DFT results

1. MgBeC in F-43m: PET-MAD-S 1.6 (machine-learned potential) excess enthalpy over a mechanical mixture of Fm-3m Mg2C and Fm-3m Be2C 232.3 meV/atom